DFT results

r²SCAN+rVV10 run on Cs₂Pd₃S₄ (Fmmm) finished: crystal density = 5.08 g/cm³, formation energy ΔE_cp relative to the most competing phases = -81 meV/atom, energy of cohesion = 3.92 eV/atom; vs experimental value: Cs2Pd3S4 (C2/m): density = 4.93 g/cm³ (pycnometry)
DFT (r2SCAN) run on LaMnSi₂ (Cmcm) finished: crystal density = 5.29 g/cm³, formation energy ΔE_cp relative to the most competing phases = -2 meV/atom, energy of cohesion = 4.78 eV/atom, density of states at the Fermi level = 0.38 per eV per atom